{"formula": "HT-TiPtGe", "xc": "r2SCAN", "ρ [g/cm^3]": 11.22, "energy above the lowest-energy combination of other phases [meV per atom]": 131, "E_coh per atom [eV atom⁻¹]": 5.59, "DOS(E_F) [per eV per atom]": 0.12}
{"formula": "Na2Mn(SO4)F2", "sg": "C2/c, #15", "xc": "r2SCAN", "ρ [g/cm^3]": 3.25, "energy above the lowest-energy combination of other phases [meV per atom]": 2, "E_coh per atom [eV atom⁻¹]": 4.39}
{"formula": "(N3S4)(Br3)", "sg": "Cmcm", "xc": "r²SCAN+D4", "ρ [g/cm^3]": 2.67, "energy above the lowest-energy combination of other phases [meV per atom]": 347}
{"formula": "CoPS", "sg": "Pmn21, #31", "xc": "r²SCAN+rVV10", "ρ [g/cm^3]": 5.06, "energy above the lowest-energy combination of other phases [meV per atom]": -100, "E_coh per atom [eV atom⁻¹]": 4.51, "observed": "CoPS (pyrite-type derivative, tetragonal): density 5.08 g/cm³ (298 K, X-ray density)"}
{"formula": "LiCaSb", "sg": "F-43m, #216", "xc": "r2SCAN", "ρ [g/cm^3]": 3.78, "energy above the lowest-energy combination of other phases [meV per atom]": 175, "E_coh per atom [eV atom⁻¹]": 3.01}
{"formula": "TlCuMn2Te3", "sg": "Amm2, #38", "xc": "r²SCAN+rVV10", "ρ [g/cm^3]": 6.68, "energy above the lowest-energy combination of other phases [meV per atom]": 97, "E_coh per atom [eV atom⁻¹]": 3.30}
{"formula": "PdCuAuZn2", "sg": "P4/nmm, #129", "case": "treated as non-magnetic", "xc": "r2SCAN", "ρ [g/cm^3]": 11.73, "E_coh per atom [eV atom⁻¹]": 3.18, "DOS(E_F) [per eV per atom]": 0.27}
{"formula": "Nb5MoRhGa", "sg": "Pmm2, #25", "xc": "PBE", "ρ [g/cm^3]": 8.98, "E_coh per atom [eV atom⁻¹]": 6.42, "DOS(E_F) [per eV per atom]": 1.32}
{"formula": "Ca(O2)2", "sg": "P42/mnm", "xc": "r2SCAN", "ρ [g/cm^3]": 2.30, "energy above the lowest-energy combination of other phases [meV per atom]": 143, "E_coh per atom [eV atom⁻¹]": 3.85}
{"formula": "Si2H3F5", "sg": "R3m, #160", "xc": "optB86b-vdW", "ρ [g/cm^3]": 1.67, "energy above the lowest-energy combination of other phases [meV per atom]": 37}
{"formula": "MnReBr6", "sg": "P-62m, #189", "xc": "r²SCAN+U", "ρ [g/cm^3]": 4.71}
{"formula": "Rb2Te", "sg": "Pbcm, #57", "xc": "r2SCAN", "ρ [g/cm^3]": 3.28, "energy above the lowest-energy combination of other phases [meV per atom]": 42, "E_coh per atom [eV atom⁻¹]": 2.42, "observed": "Rb2Te (phase not stated): density 3.62 g/cm³ (pycnometric)"}
{"formula": "TlScO2", "sg": "R-3m, #166", "case": "treated as non-magnetic", "xc": "r²SCAN+rVV10", "ρ [g/cm^3]": 8.11, "E_coh per atom [eV atom⁻¹]": 5.68}
{"formula": "P3NF6", "sg": "P63/m", "xc": "r²SCAN+D4", "ρ [g/cm^3]": 2.30, "energy above the lowest-energy combination of other phases [meV per atom]": 130}
{"formula": "ordered HfI0.5Br1.5", "sg": "Pmn21, #31", "xc": "r²SCAN+rVV10", "ρ [g/cm^3]": 7.45, "energy above the lowest-energy combination of other phases [meV per atom]": 82, "E_coh per atom [eV atom⁻¹]": 4.38}
{"formula": "TlBeCl4", "sg": "P-3, #147", "xc": "rev-vdW-DF2", "ρ [g/cm^3]": 4.14, "energy above the lowest-energy combination of other phases [meV per atom]": 27}
{"formula": "ZnTaO3F", "sg": "Amm2", "xc": "r2SCAN", "ρ [g/cm^3]": 7.52, "energy above the lowest-energy combination of other phases [meV per atom]": 19, "E_coh per atom [eV atom⁻¹]": 5.86}
{"formula": "CsMgI3", "sg": "P63/mmc, #194", "xc": "r²SCAN+rVV10", "ρ [g/cm^3]": 4.46, "energy above the lowest-energy combination of other phases [meV per atom]": -17, "E_coh per atom [eV atom⁻¹]": 2.87}
{"formula": "K35PtF39", "sg": "P4/m, #83", "case": "treated as non-magnetic", "xc": "r²SCAN+rVV10", "ρ [g/cm^3]": 2.63, "E_coh per atom [eV atom⁻¹]": 3.84}
{"formula": "Au3IrI6", "sg": "P312, #149", "xc": "r²SCAN+D4", "ρ [g/cm^3]": 7.82, "energy above the lowest-energy combination of other phases [meV per atom]": 24}
{"formula": "BiNiO(BO3)", "sg": "Pnma, #62", "xc": "r²SCAN+U", "ρ [g/cm^3]": 7.23, "energy above the lowest-energy combination of other phases [meV per atom]": 35}
{"formula": "VSiB", "sg": "I41/amd, #141", "xc": "r2SCAN", "ρ [g/cm^3]": 5.01, "energy above the lowest-energy combination of other phases [meV per atom]": 28, "E_coh per atom [eV atom⁻¹]": 5.78, "DOS(E_F) [per eV per atom]": 0.25}
{"formula": "VSbO4", "sg": "P1", "xc": "r²SCAN+rVV10", "ρ [g/cm^3]": 5.68, "energy above the lowest-energy combination of other phases [meV per atom]": 67, "E_coh per atom [eV atom⁻¹]": 5.26, "observed": "VSbO4 (P42/mnm): density 5980 kg/m³"}
{"formula": "CrOsO4", "sg": "I41md, #109", "xc": "r²SCAN+U", "ρ [g/cm^3]": 8.14}
{"formula": "Na2FeO3", "sg": "C2/m, #12", "xc": "r²SCAN+U", "ρ [g/cm^3]": 3.84}
{"formula": "CsHfTaO5", "sg": "C2/m, #12", "xc": "PBEsol", "ρ [g/cm^3]": 7.23}
{"formula": "CsOH", "sg": "Pnma", "xc": "r²SCAN+rVV10", "ρ [g/cm^3]": 4.66, "energy above the lowest-energy combination of other phases [meV per atom]": -154, "E_coh per atom [eV atom⁻¹]": 3.45}
{"formula": "TlBiSe2", "sg": "R-3m, #166", "xc": "r²SCAN+rVV10", "ρ [g/cm^3]": 7.91, "energy above the lowest-energy combination of other phases [meV per atom]": 85, "E_coh per atom [eV atom⁻¹]": 3.00}
{"formula": "MgIrGe", "sg": "P4/nmm, #129", "xc": "r2SCAN", "ρ [g/cm^3]": 9.30, "DOS(E_F) [per eV per atom]": 0.41}
{"formula": "Sc2Zr6In", "sg": "P-6m2, #187", "xc": "r2SCAN", "ρ [g/cm^3]": 6.00, "energy above the lowest-energy combination of other phases [meV per atom]": 81, "E_coh per atom [eV atom⁻¹]": 5.03, "DOS(E_F) [per eV per atom]": 0.93}
{"formula": "NO2Br", "sg": "Pnma", "xc": "r²SCAN+rVV10", "ρ [g/cm^3]": 2.79, "energy above the lowest-energy combination of other phases [meV per atom]": 79, "E_coh per atom [eV atom⁻¹]": 3.09}
{"formula": "CaNi3B2", "sg": "P6/mmm", "xc": "r2SCAN", "ρ [g/cm^3]": 6.03, "E_coh per atom [eV atom⁻¹]": 5.09, "DOS(E_F) [per eV per atom]": 0.42}